Relaxed structures from a DFT study of Ta at the Σ3 (111)[1-10] symmetric tilt grain boundary (coherent twin) in fcc Rh

They can include metastable forms and reference structures, such as a clean host or a free molecule. Learned potentials proposed many of the starting structures, and made any amorphous part.

A bicrystal and its third vector (Rh143Ta), relaxed in r2SCAN:
144
Lattice="8.0623 4.6548 0 -8.0623 4.6548 0 0.0001 0 26.3467" pbc="T T T"
Rh -0.673 1.165 0.001
Rh 2.015 1.165 0.001
Rh -4.704 3.494 0.001
Rh -2.016 3.495 0
Rh 0.671 3.494 0.001
Rh 3.36 3.492 0
Rh 6.046 3.492 0
Rh -3.359 5.821 0
Rh -0.674 5.821 0
Rh 2.014 5.82 0.001
Rh 4.703 5.82 0.001
Rh 0.67 8.147 0
Rh 0.672 0.39 2.198
Rh -3.36 2.716 2.198
Rh -0.673 2.716 2.198
Rh 2.014 2.718 2.198
Rh 4.703 2.717 2.2
Rh -4.707 5.043 2.204
Rh -2.016 5.045 2.2
Rh 0.674 5.043 2.204
Rh 3.358 5.045 2.198
Rh 6.046 5.048 2.204
Rh -0.673 7.372 2.2
Rh 2.016 7.372 2.198
Rh -2.016 1.941 4.386
Rh 0.671 1.941 4.387
Rh 3.359 1.941 4.383
Rh -6.047 4.269 4.386
Rh -3.36 4.269 4.383
Rh -0.673 4.269 4.383
Rh 2.015 4.269 4.386
Rh 4.703 4.268 4.383
Rh 7.389 4.268 4.383
Rh -2.016 6.596 4.391
Rh 0.671 6.596 4.383
Rh 3.359 6.596 4.387
Rh -0.672 1.16 6.586
Rh 2.019 1.169 6.586
Rh -4.698 3.495 6.586
Rh -2.016 3.475 6.559
Rh 0.666 3.495 6.586
Rh 3.343 3.502 6.559
Rh 6.046 3.491 6.586
Rh -3.358 5.821 6.586
Rh -0.674 5.821 6.586
Rh 2.011 5.824 6.586
Rh 4.701 5.815 6.586
Rh 0.686 8.157 6.559
Rh 0.674 0.389 8.784
Rh -3.358 2.715 8.784
Rh -0.674 2.715 8.784
Rh 2.014 2.72 8.784
Rh 4.704 2.716 8.783
Rh -4.704 5.044 8.786
Rh -2.016 5.046 8.783
Rh 0.672 5.044 8.786
Rh 3.356 5.044 8.784
Rh 6.046 5.045 8.786
Rh -0.674 7.371 8.783
Rh 2.016 7.375 8.784
Rh -2.016 1.941 10.974
Rh 0.671 1.941 10.976
Rh -6.048 4.269 10.974
Rh -3.355 4.277 10.974
Rh -0.678 4.277 10.974
Rh 2.015 4.269 10.974
Rh 4.707 4.26 10.974
Rh -4.694 6.596 10.974
Ta -2.016 6.596 11.01
Rh 0.662 6.596 10.974
Rh 3.359 6.596 10.976
Rh -0.677 8.915 10.974
Rh -0.671 1.168 13.177
Rh 2.012 1.166 13.177
Rh -4.705 3.49 13.177
Rh -2.016 3.491 13.18
Rh 0.673 3.49 13.177
Rh 3.357 3.494 13.18
Rh 6.046 3.516 13.184
Rh -3.38 5.809 13.184
Rh -0.652 5.809 13.184
Rh 2.018 5.82 13.177
Rh 4.701 5.823 13.177
Rh 0.673 8.149 13.18
Rh -2.016 1.938 15.383
Rh 0.671 1.941 15.383
Rh 3.357 1.948 15.387
Rh -6.044 4.271 15.383
Rh -3.355 4.264 15.387
Rh -0.677 4.264 15.387
Rh 2.012 4.271 15.383
Rh 4.696 4.267 15.387
Rh -2.016 6.596 15.376
Rh 0.673 6.603 15.387
Rh 3.359 6.596 15.383
Rh -0.666 8.922 15.387
Rh 0.673 0.391 17.571
Rh -3.36 2.715 17.571
Rh -0.673 2.715 17.571
Rh 2.013 2.718 17.571
Rh 4.703 2.717 17.568
Rh -4.702 5.045 17.57
Rh -2.016 5.045 17.568
Rh 0.67 5.045 17.57
Rh 3.357 5.045 17.571
Rh 6.046 5.043 17.57
Rh -0.673 7.372 17.568
Rh 2.017 7.373 17.571
Rh -0.673 1.166 19.765
Rh 2.015 1.165 19.765
Rh -4.704 3.493 19.765
Rh -2.016 3.493 19.766
Rh 0.671 3.493 19.765
Rh 3.359 3.493 19.766
Rh 6.046 3.493 19.765
Rh -3.36 5.82 19.765
Rh -0.673 5.82 19.765
Rh 2.015 5.82 19.765
Rh 4.703 5.821 19.765
Rh 0.671 8.148 19.766
Rh -2.016 1.941 21.962
Rh 0.671 1.941 21.961
Rh 3.359 1.942 21.962
Rh -6.047 4.269 21.962
Rh -3.359 4.269 21.962
Rh -0.673 4.269 21.962
Rh 2.015 4.269 21.962
Rh 4.702 4.268 21.962
Rh 7.39 4.268 21.962
Rh -2.016 6.596 21.96
Rh 0.671 6.597 21.962
Rh 3.359 6.596 21.961
Rh 0.671 0.39 24.148
Rh -3.36 2.717 24.148
Rh -0.672 2.717 24.148
Rh 2.015 2.717 24.148
Rh 4.703 2.717 24.148
Rh -4.704 5.045 24.147
Rh -2.016 5.045 24.148
Rh 0.671 5.045 24.147
Rh 3.359 5.045 24.148
Rh 6.046 5.045 24.147
Rh -0.673 7.372 24.148
Rh 2.015 7.372 24.148

A bicrystal and its third vector (Rh59Ta), relaxed in r2SCAN:
60
Lattice="4.0312 2.3274 -0.0002 -5.3749 4.6548 -0.0001 -0.0005 -0.001 26.3821" pbc="T T T"
Rh -0.668 1.166 -0.001
Rh -0.669 5.823 -0.001
Rh 0.673 0.39 2.2
Rh -0.669 2.718 2.194
Rh 2.019 2.719 2.2
Rh -2.012 5.045 2.2
Rh 0.675 5.046 2.194
Rh -2.014 1.942 4.382
Rh 0.673 1.941 4.38
Rh 3.361 1.942 4.39
Rh -3.359 4.269 4.38
Rh -0.67 4.269 4.382
Rh -0.666 1.165 6.588
Rh 2.031 1.174 6.567
Rh -2.019 3.475 6.564
Rh 0.656 3.498 6.563
Rh -0.669 5.825 6.589
Rh 0.67 0.388 8.793
Rh -0.671 2.716 8.786
Rh 2.018 2.721 8.797
Rh -2.011 5.044 8.798
Rh 0.672 5.045 8.786
Rh 0.677 1.928 10.986
Ta 3.357 1.939 11.024
Rh -2.03 1.958 10.989
Rh -0.664 4.246 10.989
Rh -3.368 4.278 10.986
Rh 1.99 1.15 13.201
Rh -0.681 1.186 13.195
Rh -2.02 3.492 13.204
Rh 0.67 3.487 13.204
Rh -0.658 5.801 13.195
Rh -2.026 1.936 15.418
Rh 0.676 1.943 15.42
Rh 3.36 1.94 15.4
Rh -3.355 4.27 15.42
Rh -0.68 4.26 15.418
Rh 0.671 0.388 17.596
Rh -0.675 2.714 17.604
Rh 2.017 2.715 17.6
Rh -2.016 5.045 17.6
Rh 0.669 5.041 17.604
Rh -0.673 1.163 19.795
Rh 2.014 1.163 19.796
Rh -2.017 3.491 19.796
Rh 0.671 3.49 19.796
Rh -0.673 5.818 19.795
Rh -2.015 1.938 21.993
Rh 0.672 1.94 21.992
Rh 3.36 1.94 21.993
Rh -3.359 4.267 21.992
Rh -0.673 4.269 21.993
Rh 0.672 0.388 24.179
Rh -0.67 2.717 24.178
Rh 2.017 2.717 24.18
Rh -2.014 5.043 24.179
Rh 0.674 5.044 24.178
Rh 2.018 1.166 26.376
Rh -2.013 3.494 26.379
Rh 0.675 3.493 26.379

A bicrystal and its third vector (Rh35Ta), relaxed in r2SCAN:
36
Lattice="4.0312 2.3274 0 -4.0312 2.3274 -0.0001 0.0001 -0.0007 26.4033" pbc="T T T"
Rh -3.356 2.714 2.195
Rh -0.677 2.714 2.195
Rh 2.014 2.722 2.196
Rh -2.016 1.942 4.394
Rh 0.671 1.942 4.371
Rh 3.358 1.942 4.371
Rh -0.68 1.17 6.569
Rh -2.017 3.487 6.569
Rh 0.679 3.498 6.569
Rh 0.674 0.39 8.798
Rh -0.675 2.717 8.797
Rh 2.015 2.721 8.797
Ta -2.017 1.943 11.04
Rh 0.671 1.942 10.993
Rh 3.358 1.942 10.993
Rh -0.652 1.153 13.217
Rh 2.013 1.192 13.217
Rh 0.647 3.481 13.217
Rh -2.017 1.942 15.421
Rh 0.67 1.941 15.443
Rh 3.357 1.942 15.443
Rh 0.672 0.389 17.623
Rh -0.675 2.717 17.622
Rh 2.014 2.72 17.622
Rh -0.674 1.166 19.817
Rh 2.015 1.166 19.817
Rh 0.671 3.494 19.817
Rh -2.016 1.941 22.013
Rh 0.671 1.941 22.013
Rh 3.359 1.941 22.013
Rh 0.671 0.389 24.199
Rh -0.673 2.716 24.2
Rh 2.015 2.716 24.199
Rh -0.673 1.163 26.399
Rh 2.014 1.165 26.399
Rh 0.672 3.492 26.399
